[rev-vdW-DF2//r2SCAN+rVV10] HfF4 (100), ligand transfer F* + AlCl(CH3)2 → CH3* + AlFCl(CH3), which hands CH3 to a top Hf atom (originally bonded to 6 F; already with 2 CH3 in place of as many F), 1.52 nm² slab cell (remark: r2SCAN+rVV10 missed its lab check on barriers; a lower path may exist; other bonds change too; the barrier may be largely the molecule's release from another site): reverse activation barrier relative to the adsorbed products = 1.13 eV
[r2SCAN+rVV10] pristine Ir(111) slab, band of the antisymmetric Si-C stretch of CH3 bonded to Si (mixed with the rock of CH3 bonded to Si; 2 modes per cell) at the reacting site after the step SiHMe3 → SiMe3* + H*, 1.0 nm² per periodic cell (remark: not checked against measurements; the product may have lower forms): surface-normal component of the infrared intensity per cell = 0.0 km/mol
[HSE06-D3(BJ)//r2SCAN+rVV10] Si(100)-(2×1), with one F on each dimer atom, etch step (*Ge)2(*SiF)SiF + F(g) → (*Ge)(*SiF)SiF2 + *Ge• (F• breaking the Si-Ge back bond, from the Si side; Ge in place of two of the site's Si neighbours), 1.18 nm² cell (remark: not checked against measurements; its electronic state is in doubt): reaction energy with the separated reactants as the zero of energy = -3.62 eV
[TASK] near-interfacial O_i defect in the SiO2-on-4H-SiC(1-100) structure, 0.0 Å into the 4H-SiC from interface 2, bonded to 2 Si at charge +1, bonded to 2 Si at charge -2 (remark: one site in one model; one charge is only metastable; the defect moves or rebonds away from this site; the same calculation in HSE06 missed its lab check): defect level (+1/0) above E_V of 4H-SiC = -0.20 eV
[r2SCAN+rVV10] amorphous InGaZnO4 slab bearing 6.9 OH per square nanometer of surface, band of the bend of OH bonded to Ga and In (the lower in wavenumber of 2 such; one mode per cell) at the reacting site after the step O-H* + TiCl4 → O-TiCl3* + HCl, 1.2 nm² per periodic cell (remark: such values missed their lab check in r2SCAN+rVV10; one small patch, and a learned potential made the glass; the product may have lower forms): vibrational frequency in the harmonic approximation = 588 cm^-1, harmonic frequency with H replaced by D = 432 cm^-1
[transition-state theory on r2SCAN+rVV10] β-Si3N4(0001) with 6.0 NH2 and 6.0 NH per nm², etch step (*N)2(*NH)ZrF + HF(g) → (*N)2ZrF2···*NH2 (HF adding across the Zr-N back bond (to *NH); Zr in place of the reacting Si atom; the site also has a dative bond to *NH), 1.50 nm² cell (remark: this method missed its lab check on barriers): base-10 logarithm of the reaction rate in s⁻¹ per unoccupied site, starting from the gaseous reactant at 1 Torr and 250 °C = 4.3, base-10 logarithm of the reaction rate in s⁻¹ per unoccupied site, starting from the gaseous reactant at 1 Torr and 600 °C = 3.9, log10 of the elementary-step rate constant in s⁻¹ from the adsorbed state at T = 25 °C = 2.0, log10 of the elementary-step rate constant in s⁻¹ from the adsorbed state at T = 250 °C = 6.8, log10 of the elementary-step rate constant in s⁻¹ from the adsorbed state at T = 600 °C = 9.5
[r2SCAN] a-GaZnO (Ga:Zn = 1:2), Ga atom (bonded to 4 O; 3.10 Å from the defect) at an O vacancy holding one H (charge -1; as H on metal; the missing O was bonded to 1 Ga and 3 Zn; nearest metals Zn at 1.8 Å, Zn at 1.9 Å, Zn at 1.9 Å, Ga at 2.3 Å and Zn at 3.2 Å) (remark: such values missed their lab check; a learned potential made the glass; metals trap two of the electrons, and in HSE06 such forms are almost never as stable as charge +1): ⁷¹Ga quadrupolar coupling constant C_Q = -6.7 MHz, quadrupolar asymmetry = 0.73
[r2SCAN] amorphous InGaZnO_x (In/Ga/Zn molar ratio 4/1/1), O atom (bonded to 4 In; 3.07 Å from the defect) at an O vacancy with one H 4.2 Å away (charge -1; as H on metal; the missing O was bonded to 1 In and 2 Ga; the metals nearest to the vacant site are Zn at 1.7 Å, In at 1.8 Å, In at 2.3 Å, In at 2.4 Å and Ga at 3.5 Å) (remark: such values missed their lab check; a learned potential made the glass; metals trap two of the electrons, and in HSE06 such forms are almost never as stable as charge +1): ¹⁷O QCC (C_Q) = -1.94 MHz, quadrupolar asymmetry = 0.24
[PBEsol] tetragonal (P42/nmc) phase of HfO2 with cation-site Y on 6.25% of cation sites and anion-site H on 3.12% of anion sites, relaxed lattice parameters and positions (zero stress), one Hf30Y2O62H2 SQS, no configurational averaging (remark: not checked against measurements): theoretical bandgap energy (counting any defect levels) = 4.2 eV
[DD-PBE0 on r2SCAN geometries] extra Ir atom in OSG (SiCOH) with a CH3:Si ratio of 1:3, total cell charge 0, mean over cells of the lowest-energy site (remark: not checked against measurements; the glass is a bond-switching model): solution energy relative to an isolated Ir atom = -2.02 eV
[PW6B95-D3(BJ)//ωB97X-D3(BJ)] formation of IrH(CH3O)(acac)(cod) from Ir(acac)(cod) and CH3OH by gas-phase oxidative addition, acac: acetylacetonate, cod: 1,5-cyclooctadiene (remark: the same calculation in ωB97M-V missed its lab check on activation energies): enthalpy of activation at 298 K (singlet pathway, from separated reactants) = 137.7 kJ mol⁻¹
[HSE06 on r2SCAN geometries] amorphous InGaZnO_x (In/Ga/Zn molar ratio 3/1/1), O atom (bonded to 1 In and 2 Zn; 3.73 Å from the defect) at interstitial H (charge +1; as a hydroxyl; nearest metals Zn at 2.4 Å, Zn at 2.4 Å, In at 2.7 Å, In at 2.9 Å and Ga at 3.0 Å) (remark: such values missed their lab check; a learned potential made the glass): ¹⁷O QCC (C_Q) = 5.67 MHz
[ωB97M-V/SMD//B3LYP-D4] Ta–O bond cleavage in TaO(OH)2-OTaO(OH)2 (a cluster model of Ta2O5) by OH⁻ in aqueous solution, 1 M etchant, +6 explicit H2O, hydrolytic cleavage (remark: this method missed its lab check; includes the metal's uptake of water; the metal may hold too few waters; forms with a further bridge, which can be much lower, were left out): electronic energy change on forming the reactant complex from the isolated reactants = -238.2 kJ mol⁻¹, electronic barrier to Ta–O bond scission measured from the separated reactants = -183.3 kJ mol⁻¹, product complex (PC) electronic energy relative to infinitely separated reactants = -199.9 kJ mol⁻¹
[r2SCAN on HSE06 geometries] monoclinic Ga2O3, molybdenum incorporated on the gallium sublattice (Mo_Ga), charge 0, spin 3/2, on the Ga site with 6 O at a mean 2.00 Å, about Cs symmetry, nucleus: Mo with 6 O at 2.06 to 2.13 Å, part of the defect and with the most spin (remark: transition-metal guests' couplings missed their lab check; the orbital term is left out, and may be large): ⁹⁵Mo Fermi contact coupling = 85.0 MHz, molybdenum-95 axial hyperfine coupling b (A∥ = a + 2b) = 0.93 MHz
[r2SCAN+rVV10] polar orthorhombic (Pca21) Hf0.5Zr0.5O2 with Mg on 6.25% of the cation sites and compensating vacancies on 3.12% of the O sites, clamped to the polar phase's (111) plane at 0% biaxial strain, in its own lowest orientation, one quasi-random Hf15Zr15Mg2O62 cell: effective coordination of Mg atoms = 5.1, average bond distance of Mg to its bonded neighbors = 2.077 Å, effective coordination of Hf atoms = 6.6, average bond distance of Hf to its bonded neighbors = 2.123 Å, effective coordination of Zr atoms = 6.6, average bond distance of Zr to its bonded neighbors = 2.141 Å
[r2SCAN+rVV10 with HSE06 band edges] galena (PbS) (space group Fm-3m), Cd on Pb's site, in the growth that favours it most, with chemical potentials relative to the elements of -0.23 eV for Cd and 0 eV for Pb (remark: not checked against measurements): formation energy at the VBM for charge state 0 = 0.31 eV, formation energy for E_F in the middle of the band gap = 0.31 eV